Calculated properties

## an α-In2Se3-type monolayer of In2S2Se (S-In-S-In-Se from the bottom), the polar form is the one with its fourfold metal below, in the reversed form with its fourfold metal above, on the polar form's lattice
r²SCAN+rVV10 results
remark: not checked against measurements
shortest In-S distance (In with 6 neighbors): 2.55 Å
longest In-S distance (In with 6 neighbors): 2.78 Å
In-S distance (In with 4 neighbors): 2.38 Å
In-Se distance (In with 4 neighbors): 2.61 Å